First-principles data

- orthorhombic Mg2Zn5Te7 (space group Imm2), neutral Mg vacancy, 28-atom cell, from the pure elements: GGA-PBEsol formation enthalpy 3.3 eV
- (10-10)-oriented rhombohedral Sc4IrCu2Zn surface (space group R-3m), 6.6 Å film: HSE06 calculated E_g 0.0 eV
- monoclinic CoNi2AuN (space group P2/m): PBEsol+DMFT largest persistent d-electron local moment in the paramagnet 1.176 μB, max. instantaneous d moment 1.679 μB
- orthorhombic SrCaHgP2 (space group Cmc21): sX-LDA calculated E_g 0.9 eV
- tetragonal PtAu2Zn (space group I-4m2), Ag incorporated on the Pt sublattice, 1 in 8: BEEF-vdW average DOS within approximately ±0.4 eV of the Fermi level 0.257 states/eV per atom
- BiF2Cl (space group Cmcm), (001) surface, 7.2 Å film: r²SCAN E_vac − E_CBM 4.4 eV
- tetragonal SrMgPd2Ga (space group I-4m2), neutral Pd vacancy, 25-atom cell, from the pure elements: HSE06 (remark: doubtful: it includes the strain energy of another functional's geometry) formation enthalpy 1.7 eV
- Sc3Ru2Pt (space group P-3m1), neutral Ru-on-Sc antisite (next to 4 Pt and 4 Ru), 36-atom cell, from the pure elements: r2SCAN-L (remark: doubtful: it includes the strain energy of another functional's geometry) formation enthalpy 2.8 eV